crystal, space group, method, result
CaPt4Al6, P-6m2, r2SCAN, maximum ρλ over the transport axes 18.3 ×10⁻¹⁶ Ω m²
CuGa4AlTe8 (copper gallium aluminum telluride), "P-42m, tetragonal", r²SCAN+rVV10, electron effective mass for density of states calculations 0.35 m₀; NC (300 K) 5.1e+18 per cm³; splitting between the lowest and second-lowest conduction bands 0.00 eV; effective mass of holes 0.69 m₀; hole DOS effective mass 4.1 m₀; 300 K effective density of valence-band states NV 2.1e+20 per cm³
YSc2Au, Immm, r2SCAN, orbital-resolved DOS at EF for Y 4d (eV⁻¹ per Y atom) 0.79; orbital-resolved DOS at EF for Sc 3d (eV⁻¹ per Sc atom) 0.92; orbital-resolved DOS at EF for Au 5d (eV⁻¹ per Au atom) 0.081
CuPd3O8 (copper palladium oxide), "C2/m, monoclinic", r²SCAN+rVV10, hole DOS effective mass 2.4 m₀; 300 K effective density of valence-band states NV 9.2e+19 per cm³; splitting between the top valence band and the next same-spin band 0.20 eV
ScTaNb2C4 (scandium tantalum niobium carbide), "P2/m, monoclinic", r2SCAN, modulus of the tantalum nuclear quadrupole coupling e²Qq/h 451 MHz; maximum tantalum nuclear quadrupole resonance (NQR) frequency 95.1 MHz
KCrUO6 (potassium chromium uranium oxide), "P2_1/c, monoclinic", r²SCAN+U, mh* along b 23 m₀
La2SnBi6 intermetallic, "C2/m, monoclinic", r²SCAN+rVV10, g(EF) 0.48 per eV per atom
Lu6FeSb2 (lutetium iron antimonide), "P-62m, hexagonal", r2SCAN, mean Bader effective charge QB of Lu 1.16 e; mean Bader effective charge QB of Fe -2.79 e; mean Bader effective charge QB of Sb -2.07 e